Relaxed structures from a DFT study of interstitial Ru at the 90° Shockley partial in Si (Fd-3m)

They can include metastable forms and reference structures, such as a clean host or a free molecule. Learned potentials proposed many of the starting structures, and made any amorphous part.

The defect in the dipole's cell (RuSi576), relaxed in r2SCAN:
577
Lattice="18.8602 -18.9094 0.0129 21.0645 18.9094 -0.0214 0 0 15.3992" pbc="T T T"
Si 19.64 -16.15 0.027
Si 21.828 -15.352 0.025
Si 15.077 -12.984 0.023
Si 21.734 -12.997 0.016
Si 17.298 -12.195 0.023
Si 23.918 -12.174 0.012
Si 10.551 -9.863 0.024
Si 17.265 -9.831 0.016
Si 23.885 -9.836 0.006
Si 19.491 -9.049 0.012
Si 19.521 -6.689 0.011
Si 28.299 -5.991 0
Si 8.257 -5.883 0.015
Si 15.07 -5.894 0.007
Si 21.749 -5.901 0.005
Si 34.773 -3.607 0.001
Si 8.183 -3.511 0.003
Si 15.167 -3.529 0.004
Si 21.856 -3.542 0.004
Si 30.498 -2.989 0.02
Si 3.676 -2.758 0.027
Si 17.441 -2.755 0.003
Si 17.74 -0.406 0.011
Si 36.681 -0.401 -0.001
Si 1.089 0.398 0.043
Si 20.263 2.748 0.004
Si 34.016 2.74 0.024
Si 7.34 2.788 0.004
Si 13.745 2.893 0.016
Si 22.514 3.542 0.005
Si 15.955 3.603 0.005
Si 36.23 3.564 0.014
Si 29.373 5.814 0.03
Si 16.017 5.937 0.006
Si 22.619 5.902 0.004
Si 31.616 6.644 0.013
Si 18.226 6.712 0.002
Si 24.865 6.675 0.009
Si 24.893 9.043 0.006
Si 18.246 9.059 0.005
Si 13.851 9.802 0.01
Si 27.128 9.827 0.018
Si 20.454 9.852 0.001
Si 13.834 12.132 0.012
Si 20.417 12.208 0.002
Si 27.101 12.203 0.006
Si 16.011 12.961 -0.006
Si 22.627 12.997 0.001
Si 22.531 15.355 0.003
Si 18.08 16.146 0.002
Si 30.827 -0.686 0.056
Si 3.352 -0.398 0.089
Si 7.631 0.426 0.076
Si 29.352 3.407 0.066
Si 13.347 0.612 0.263
Si 11.135 0.615 1.257
Si 11.718 -3.424 1.808
Si 10.579 2.866 1.76
Si 18.428 -12.982 1.945
Si 25.022 -12.964 1.924
Si 13.905 -12.248 1.949
Si 20.634 -12.195 1.94
Si 13.896 -9.857 1.936
Si 20.6 -9.839 1.935
Si 27.178 -9.83 1.903
Si 16.136 -9.057 1.943
Si 29.397 -9.115 1.923
Si 9.431 -9.039 1.948
Si 22.807 -9.042 1.933
Si 29.362 -6.797 1.926
Si 16.168 -6.682 1.942
Si 22.836 -6.691 1.93
Si 9.434 -6.635 1.935
Si 18.415 -5.905 1.936
Si 25.051 -5.91 1.919
Si 11.686 -5.822 1.872
Si 25.149 -3.556 1.92
Si 18.519 -3.542 1.937
Si 20.771 -2.751 1.925
Si 27.368 -2.789 1.934
Si 14.055 -2.701 1.908
Ru 31.49 -1.618 1.918
Si 33.487 -0.489 1.907
Si 21.053 -0.4 1.907
Si 27.725 -0.44 1.895
Si 23.33 0.385 1.856
Si 37.715 0.413 1.932
Si 23.629 2.736 1.914
Si 4.076 2.759 1.94
Si 16.969 2.754 1.934
Si 19.194 3.547 1.93
Si 25.927 3.48 1.913
Si 6.227 3.604 1.908
Si 12.713 3.728 1.92
Si 32.731 5.803 1.937
Si 19.298 5.902 1.927
Si 25.994 5.86 1.92
Si 12.735 6.035 1.927
Si 14.951 6.735 1.931
Si 21.522 6.698 1.926
Si 8.34 6.758 1.861
Si 28.269 9.025 1.939
Si 14.955 9.062 1.94
Si 21.554 9.059 1.927
Si 23.779 9.846 1.927
Si 17.151 9.853 1.928
Si 17.111 12.197 1.928
Si 23.752 12.212 1.928
Si 19.303 12.996 1.926
Si 25.976 13.008 1.93
Si 19.197 15.348 1.925
Si 21.387 16.147 1.924
Si 21.084 18.508 1.934
Si 16.327 -16.135 1.955
Si 18.529 -15.339 1.953
Si 31.593 -6.147 2.004
Si 31.555 -3.867 2.006
Si 4.831 -3.535 1.955
Si 33.758 -2.826 1.953
Si 7.055 -2.707 1.961
Si 14.529 -0.373 2.008
Si 4.481 0.413 2.009
Si 16.746 0.4 1.957
Si 30.437 2.557 2.028
Si 32.752 3.387 1.954
Si 28.256 6.624 1.961
Si 6.793 -0.34 2.112
Si 29.979 0.212 2.449
Si 11.233 -0.343 3.464
Si 9.469 3.679 3.696
Si 26.094 -9.061 3.836
Si 26.102 -6.73 3.844
Si 12.791 -6.63 3.828
Si 28.366 -3.695 3.843
Si 21.851 -3.548 3.845
Si 24.078 -2.76 3.838
Si 10.657 -2.649 3.756
Si 24.314 -0.407 3.81
Si 26.542 0.351 3.758
Si 34.44 0.406 3.832
Si 20.274 2.748 3.85
Si 13.686 2.781 3.825
Si 22.526 3.539 3.837
Si 22.63 5.903 3.844
Si 9.45 6.003 3.764
Si 18.208 6.69 3.85
Si 24.878 6.681 3.84
Si 11.643 6.766 3.85
Si 18.236 9.041 3.849
Si 24.91 9.058 3.845
Si 27.144 12.252 3.849
Si 22.616 12.988 3.85
Si 22.514 15.345 3.848
Si 19.65 -16.142 3.879
Si 21.836 -15.34 3.876
Si 15.083 -12.99 3.87
Si 21.738 -12.989 3.866
Si 17.302 -12.199 3.869
Si 23.93 -12.191 3.858
Si 10.548 -9.869 3.868
Si 17.269 -9.838 3.863
Si 23.895 -9.847 3.854
Si 19.493 -9.054 3.859
Si 12.777 -9.029 3.852
Si 19.523 -6.696 3.856
Si 28.316 -6.009 3.853
Si 15.053 -5.868 3.865
Si 21.746 -5.902 3.852
Si 8.32 -5.803 3.868
Si 34.791 -3.61 3.89
Si 15.126 -3.492 3.869
Si 8.308 -3.388 3.858
Si 3.651 -2.765 3.87
Si 17.42 -2.743 3.863
Si 3.335 -0.404 3.878
Si 17.722 -0.394 3.916
Si 36.68 -0.399 3.864
Si 1.104 0.407 3.861
Si 13.431 0.424 3.9
Si 19.993 0.397 3.862
Si 27.001 2.681 3.87
Si 34.023 2.744 3.866
Si 7.296 2.89 3.86
Si 15.903 3.551 3.854
Si 36.237 3.56 3.856
Si 29.366 5.799 3.906
Si 15.995 5.902 3.855
Si 31.611 6.636 3.862
Si 11.637 9.085 3.856
Si 13.859 9.798 3.878
Si 20.444 9.841 3.851
Si 27.15 9.859 3.854
Si 13.855 12.118 3.926
Si 20.409 12.198 3.85
Si 16.024 12.96 3.869
Si 18.095 16.147 3.854
Si 30.47 -2.732 4.004
Si 29.345 3.388 3.952
Si 7.704 0.6 4.128
Si 29.813 -0.557 4.696
Si 9.907 0.605 5.127
Si 27.615 -0.597 5.596
Si 10.447 2.848 5.629
Si 11.708 -3.434 5.741
Si 33.438 -0.421 5.75
Si 8.358 6.748 5.712
Si 16.317 -16.147 5.807
Si 18.52 -15.348 5.806
Si 18.421 -12.991 5.798
Si 25.025 -12.944 5.797
Si 13.948 -12.195 5.793
Si 20.628 -12.204 5.793
Si 13.918 -9.822 5.776
Si 20.59 -9.849 5.787
Si 27.196 -9.828 5.755
Si 22.797 -9.059 5.778
Si 29.4 -9.062 5.788
Si 9.428 -9.046 5.792
Si 16.153 -9.042 5.785
Si 16.18 -6.676 5.779
Si 22.815 -6.714 5.777
Si 29.399 -6.739 5.792
Si 9.431 -6.645 5.789
Si 31.594 -5.974 5.826
Si 18.425 -5.903 5.779
Si 25.024 -5.944 5.769
Si 11.679 -5.831 5.766
Si 4.814 -3.55 5.785
Si 25.086 -3.61 5.769
Si 31.569 -3.643 5.849
Si 18.53 -3.545 5.775
Si 27.293 -2.896 5.753
Si 20.779 -2.75 5.771
Si 33.703 -2.783 5.796
Si 7.024 -2.709 5.775
Si 14.016 -2.695 5.817
Si 21.059 -0.401 5.778
Si 4.317 0.408 5.832
Si 16.589 0.405 5.841
Si 23.296 0.403 5.751
Si 37.769 0.409 5.774
Si 16.957 2.746 5.779
Si 4.081 2.773 5.789
Si 23.601 2.752 5.772
Si 19.191 3.54 5.771
Si 25.876 3.523 5.767
Si 32.869 3.532 5.807
Si 6.238 3.629 5.803
Si 12.66 3.579 5.753
Si 12.705 5.923 5.76
Si 19.296 5.899 5.773
Si 25.974 5.89 5.773
Si 32.79 5.899 5.787
Si 14.919 6.685 5.782
Si 21.524 6.689 5.77
Si 28.232 6.656 5.797
Si 14.942 9.023 5.797
Si 21.554 9.05 5.772
Si 28.258 9.045 5.783
Si 17.146 9.815 5.778
Si 23.78 9.834 5.772
Si 17.122 12.157 5.779
Si 23.748 12.2 5.771
Si 19.307 12.987 5.778
Si 25.968 12.995 5.772
Si 19.212 15.344 5.774
Si 21.403 16.146 5.778
Si 21.149 18.514 5.785
Si 6.526 -0.374 5.889
Si 14.266 -0.335 5.945
Si 30.647 2.695 5.889
Si 31.262 0.402 6.213
Si 9.813 -0.374 7.312
Si 10.406 -2.682 7.599
Si 24.393 -0.405 7.646
Si 26.68 0.35 7.558
Si 9.466 3.674 7.587
Si 9.443 5.996 7.638
Si 19.651 -16.147 7.732
Si 21.836 -15.345 7.728
Si 15.075 -12.992 7.723
Si 21.743 -12.989 7.718
Si 17.296 -12.199 7.723
Si 23.927 -12.16 7.713
Si 10.547 -9.858 7.722
Si 17.263 -9.834 7.716
Si 23.9 -9.819 7.706
Si 19.488 -9.051 7.712
Si 12.784 -9.048 7.702
Si 26.107 -9.038 7.68
Si 12.812 -6.663 7.678
Si 19.517 -6.691 7.709
Si 26.127 -6.698 7.691
Si 8.256 -5.882 7.712
Si 15.068 -5.894 7.706
Si 21.743 -5.902 7.703
Si 28.339 -5.928 7.711
Si 28.384 -3.582 7.711
Si 34.81 -3.627 7.691
Si 8.182 -3.509 7.702
Si 15.166 -3.528 7.703
Si 21.844 -3.543 7.702
Si 3.678 -2.759 7.729
Si 17.439 -2.756 7.7
Si 24.076 -2.753 7.689
Si 17.739 -0.407 7.708
Si 36.729 -0.408 7.694
Si 19.977 0.399 7.687
Si 34.514 0.368 7.654
Si 20.26 2.749 7.701
Si 27.008 2.702 7.666
Si 34.022 2.709 7.73
Si 7.341 2.789 7.704
Si 13.747 2.89 7.714
Si 29.324 3.442 7.732
Si 22.509 3.544 7.698
Si 15.958 3.597 7.703
Si 36.231 3.553 7.719
Si 29.357 5.837 7.716
Si 16.021 5.931 7.704
Si 22.617 5.903 7.7
Si 11.648 6.737 7.677
Si 18.229 6.709 7.702
Si 24.862 6.678 7.701
Si 31.606 6.652 7.706
Si 24.891 9.045 7.702
Si 11.645 9.06 7.682
Si 18.25 9.056 7.706
Si 13.849 9.827 7.711
Si 20.457 9.848 7.7
Si 27.125 9.831 7.708
Si 13.825 12.162 7.732
Si 20.422 12.204 7.702
Si 27.1 12.206 7.701
Si 16.019 12.946 7.691
Si 22.631 12.993 7.701
Si 22.534 15.352 7.703
Si 18.107 16.137 7.7
Si 30.602 -2.85 7.824
Si 3.366 -0.398 7.803
Si 1.111 0.402 7.766
Si 7.63 0.426 7.777
Si 13.351 0.609 7.962
Si 31.152 -0.611 8.359
Si 11.137 0.614 8.954
Si 33.334 -0.605 9.414
Si 11.719 -3.422 9.508
Si 10.581 2.864 9.459
Si 18.425 -12.987 9.645
Si 25.026 -12.962 9.623
Si 13.897 -12.252 9.644
Si 20.632 -12.197 9.64
Si 13.892 -9.859 9.634
Si 20.597 -9.842 9.633
Si 27.186 -9.824 9.601
Si 16.132 -9.06 9.642
Si 29.404 -9.103 9.616
Si 9.428 -9.032 9.646
Si 22.805 -9.043 9.631
Si 29.398 -6.784 9.617
Si 16.164 -6.684 9.642
Si 22.83 -6.693 9.626
Si 9.433 -6.631 9.633
Si 18.41 -5.907 9.635
Si 25.044 -5.912 9.615
Si 11.686 -5.82 9.572
Si 25.127 -3.56 9.614
Si 18.511 -3.543 9.636
Si 33.746 -2.898 9.635
Si 20.759 -2.751 9.623
Si 27.342 -2.79 9.633
Si 14.057 -2.7 9.608
Si 21.026 -0.398 9.617
Si 27.562 -0.429 9.557
Si 23.287 0.396 9.572
Si 37.706 0.404 9.646
Si 23.611 2.744 9.616
Si 4.08 2.759 9.642
Si 16.971 2.752 9.634
Si 32.73 3.388 9.637
Si 19.197 3.546 9.632
Si 25.903 3.499 9.612
Si 6.23 3.606 9.609
Si 12.715 3.726 9.618
Si 32.72 5.805 9.627
Si 19.3 5.901 9.629
Si 25.983 5.875 9.621
Si 12.738 6.032 9.624
Si 28.241 6.65 9.647
Si 14.953 6.731 9.624
Si 21.524 6.697 9.628
Si 8.343 6.763 9.559
Si 28.262 9.043 9.634
Si 14.957 9.057 9.628
Si 21.555 9.057 9.629
Si 17.153 9.849 9.628
Si 23.781 9.844 9.628
Si 17.114 12.194 9.63
Si 23.754 12.209 9.63
Si 19.307 12.989 9.627
Si 25.978 13.005 9.631
Si 19.207 15.34 9.626
Si 21.394 16.143 9.627
Si 21.081 18.502 9.647
Si 16.329 -16.144 9.656
Si 18.529 -15.343 9.655
Si 31.592 -6.025 9.697
Si 31.576 -3.703 9.744
Si 4.831 -3.537 9.657
Si 7.055 -2.708 9.662
Si 14.532 -0.373 9.709
Si 4.49 0.414 9.719
Si 16.751 0.399 9.659
Si 30.373 2.655 9.711
Si 6.799 -0.341 9.816
Si 29.754 0.35 9.927
Si 11.235 -0.342 11.163
Si 34.248 0.338 11.431
Si 9.471 3.677 11.394
Si 26.086 -9.076 11.532
Si 12.777 -9.025 11.55
Si 26.085 -6.749 11.538
Si 12.792 -6.627 11.527
Si 28.3 -6.05 11.534
Si 21.74 -5.906 11.549
Si 28.317 -3.742 11.535
Si 21.836 -3.55 11.542
Si 24.058 -2.759 11.532
Si 10.658 -2.648 11.456
Si 24.285 -0.404 11.519
Si 36.564 -0.417 11.521
Si 26.505 0.368 11.473
Si 33.986 2.711 11.538
Si 13.687 2.781 11.525
Si 22.525 3.541 11.548
Si 36.213 3.535 11.546
Si 22.629 5.905 11.55
Si 9.451 6.001 11.46
Si 24.876 6.684 11.548
Si 11.643 6.764 11.545
Si 11.638 9.081 11.546
Si 19.648 -16.147 11.58
Si 21.834 -15.344 11.576
Si 15.065 -13.007 11.565
Si 21.734 -12.994 11.565
Si 17.289 -12.212 11.566
Si 23.926 -12.198 11.557
Si 10.547 -9.861 11.565
Si 23.887 -9.855 11.552
Si 17.262 -9.847 11.561
Si 19.486 -9.061 11.557
Si 19.517 -6.701 11.554
Si 15.054 -5.867 11.565
Si 8.321 -5.803 11.569
Si 34.806 -3.608 11.591
Si 15.126 -3.491 11.57
Si 8.309 -3.389 11.559
Si 3.651 -2.768 11.573
Si 17.42 -2.743 11.566
Si 3.333 -0.408 11.582
Si 17.721 -0.394 11.625
Si 1.098 0.402 11.568
Si 13.432 0.424 11.6
Si 19.991 0.397 11.579
Si 20.273 2.749 11.556
Si 26.974 2.702 11.569
Si 7.298 2.888 11.559
Si 29.298 3.468 11.634
Si 15.905 3.551 11.553
Si 15.996 5.902 11.551
Si 29.347 5.854 11.598
Si 31.607 6.648 11.555
Si 18.209 6.69 11.551
Si 18.236 9.042 11.551
Si 24.909 9.06 11.55
Si 13.86 9.793 11.559
Si 20.444 9.84 11.554
Si 27.15 9.858 11.56
Si 13.846 12.109 11.577
Si 20.409 12.196 11.554
Si 27.145 12.251 11.553
Si 16.013 12.956 11.566
Si 22.617 12.985 11.553
Si 22.514 15.342 11.552
Si 18.1 16.144 11.551
Si 30.461 -2.894 11.661
Si 7.709 0.6 11.83
Si 29.857 -0.644 12.074
Si 9.911 0.606 12.828
Si 27.7 -0.629 13.203
Si 10.448 2.849 13.329
Si 11.708 -3.434 13.441
Si 27.273 -2.912 13.435
Si 37.683 0.395 13.445
Si 8.355 6.738 13.409
Si 16.299 -16.152 13.499
Si 18.507 -15.356 13.501
Si 18.412 -12.997 13.495
Si 25.021 -12.951 13.495
Si 13.948 -12.192 13.489
Si 20.621 -12.21 13.491
Si 20.584 -9.854 13.485
Si 13.919 -9.82 13.474
Si 27.188 -9.841 13.452
Si 22.791 -9.064 13.476
Si 29.394 -9.082 13.48
Si 9.43 -9.047 13.495
Si 16.154 -9.041 13.484
Si 29.384 -6.764 13.48
Si 16.182 -6.676 13.479
Si 22.809 -6.718 13.475
Si 9.433 -6.646 13.49
Si 25.019 -5.951 13.463
Si 31.596 -6.045 13.496
Si 18.427 -5.903 13.48
Si 11.68 -5.831 13.466
Si 31.567 -3.733 13.517
Si 4.816 -3.553 13.487
Si 25.067 -3.614 13.456
Si 18.533 -3.545 13.478
Si 20.783 -2.75 13.476
Si 33.671 -2.798 13.489
Si 7.025 -2.71 13.476
Si 14.016 -2.695 13.518
Si 21.072 -0.402 13.492
Si 33.384 -0.43 13.478
Si 4.321 0.406 13.53
Si 16.586 0.407 13.546
Si 23.317 0.399 13.479
Si 16.956 2.749 13.482
Si 4.08 2.769 13.488
Si 23.606 2.75 13.481
Si 30.614 2.795 13.532
Si 19.19 3.54 13.476
Si 25.881 3.523 13.485
Si 32.869 3.545 13.487
Si 6.236 3.625 13.502
Si 12.661 3.581 13.453
Si 12.704 5.925 13.458
Si 19.295 5.9 13.476
Si 25.976 5.89 13.482
Si 32.79 5.91 13.479
Si 14.918 6.686 13.478
Si 21.523 6.69 13.475
Si 28.233 6.658 13.516
Si 14.941 9.022 13.485
Si 28.26 9.046 13.493
Si 21.554 9.05 13.476
Si 17.142 9.821 13.477
Si 23.779 9.834 13.476
Si 17.113 12.165 13.479
Si 23.748 12.199 13.474
Si 19.299 12.992 13.478
Si 25.969 12.993 13.475
Si 19.204 15.35 13.482
Si 21.395 16.147 13.479
Si 21.094 18.51 13.466
Si 6.528 -0.376 13.588
Si 14.264 -0.334 13.647
Si 31.184 0.506 13.554
Si 9.814 -0.375 15.012
Si 10.406 -2.682 15.299
Si 24.483 -0.417 15.34
Si 26.828 0.312 15.255
Si 9.465 3.672 15.287
Si 9.441 5.994 15.338
Si 26.089 -9.067 15.378
Si 12.786 -9.049 15.403
Si 12.814 -6.664 15.378
Si 26.095 -6.737 15.39
Si 28.306 -3.669 15.39
Si 24.093 -2.756 15.392
Si 19.98 0.398 15.392
Si 34.457 0.402 15.382
Si 27.041 2.678 15.365
Si 11.645 6.735 15.378
Si 11.639 9.057 15.381
